First-principles data

The (110) facet of Tl2ZrBr6 [C2/m, #12] (11.9 Å slab) was studied in optB88-vdW (remark: doubtful: the cells may differ in a second way, such as a distortion that only some of them made, so their differences needn't come from the stated change), where its E_surf equals 0.2 J m-2.